Computed values

Calculations on the gas-phase ion-pair formation e⁻ + ZnCpMe → ZnMe⁺ + Cp⁻ + e⁻ with r²SCAN-D4//ωB97X-D3(BJ) (remark: not checked against measurements) yield a thermochemical onset at 0 K of 8.68 eV.
Calculations on the gas-phase dissociative ionization e⁻ + HfMeCl3 → HfMeCl2 + Cl⁺ + 2 e⁻ with PBE0-D3(BJ)//ωB97X-D3(BJ) (remark: not checked against measurements) yield a thermochemical onset at 0 K of 18.34 eV.
Calculations on the gas-phase ion-pair formation e⁻ + Te(tBu)F → Te(tBu)⁺ + F⁻ + e⁻ with CCSD(T)//ωB97X-D3(BJ) (remark: not checked against measurements) yield a thermochemical onset at 0 K of 8.27 eV.
With PBE0-D3(BJ)//ωB97X-D3(BJ), we obtain for the gas-phase dissociative electron attachment e⁻ + Pd(allyl)(OH) → Pd(allyl) + OH⁻ (remark: not checked against measurements) a thermochemical onset at 0 K of 1.72 eV.
Calculations on the gas-phase dissociative ionization e⁻ + GaMe2I → GaMe2 + I⁺ + 2 e⁻ with r²SCAN-D4//ωB97X-D3(BJ) (remark: not checked against measurements) yield a thermochemical onset at 0 K of 13.80 eV.
With B2GP-PLYP-D3(BJ)//ωB97X-D3(BJ), we obtain for the gas-phase dissociative electron attachment e⁻ + AsH2Ph → AsH2⁻ + Ph (remark: not checked against measurements) a thermochemical onset at 0 K of 2.02 eV.
Calculations on electron-impact cracking of HfF4(CO) gas to HfF3(CO)⁺ + F + 2e⁻ with ωB97M-V//ωB97X-D3(BJ) (remark: not checked against measurements) yield a thermochemical onset at 0 K of 13.81 eV.
With ωB97M-V//ωB97X-D3(BJ), we obtain for the electron-induced cleavage of a free Ga(GeH3)Cl2 molecule into neutral GaCl2, the GeH3⁺ fragment ion and 2 outgoing electrons (remark: not checked against measurements) a thermochemical onset at 0 K of 10.69 eV.
With ωB97M-V//ωB97X-D3(BJ), we obtain for ion-pair production in the gas phase (e + TiCl2(NH2) → TiCl(NH2)⁺ + Cl⁻ + e) (remark: not checked against measurements) a thermochemical onset at 0 K of 8.37 eV.
Calculations on the gas-phase EI fragmentation pathway PF2Cl + e⁻ → PFCl + F⁺ + 2e⁻ with PBE0-D3(BJ)//ωB97X-D3(BJ) (remark: not checked against measurements) yield a thermochemical onset at 0 K of 22.55 eV.
With B2GP-PLYP-D3(BJ)//ωB97X-D3(BJ), we obtain for the gas-phase dissociative electron attachment e⁻ + ZnCl(OtBu) → ZnCl⁻ + OtBu (remark: not checked against measurements) a thermochemical onset at 0 K of 1.60 eV.
With r²SCAN-D4//ωB97X-D3(BJ), we obtain for the gas-phase dissociative electron attachment e⁻ + AlH3(NCMe) → AlH2(NCMe) + H⁻ (NCMe: acetonitrile) (remark: not checked against measurements) a thermochemical onset at 0 K of 2.47 eV.
With B2GP-PLYP-D3(BJ)//ωB97X-D3(BJ), we obtain for ion-pair production in the gas phase (e + HfFCl2 → HfCl2⁺ + F⁻ + e) (remark: not checked against measurements) a thermochemical onset at 0 K of 10.91 eV.
With PBE0-D3(BJ)//ωB97X-D3(BJ), we obtain for the gas-phase ion-pair formation e⁻ + iPr-fmd → (CH3)2CHNCHN⁻ + iPr⁺ + e⁻ (parent molecule: the neutral radical of the N,N'-diisopropylformamidinato ligand) (remark: not checked against measurements) a thermochemical onset at 0 K of 8.68 eV.
With CCSD(T)//ωB97X-D3(BJ), we obtain for electron-impact ion-pair formation from gas-phase MoF5(NH2) producing MoF5⁻ and NH2⁺ (remark: not checked against measurements; a large triples correction) a thermochemical onset at 0 K of 10.05 eV.
With r²SCAN-D4//ωB97X-D3(BJ), we obtain for dissociative electron capture by gaseous IrFCl3 to give IrCl3⁻ and atomic fluorine (remark: not checked against measurements; a ground state's spin is unsure) a thermochemical onset at 0 K of 0.48 eV.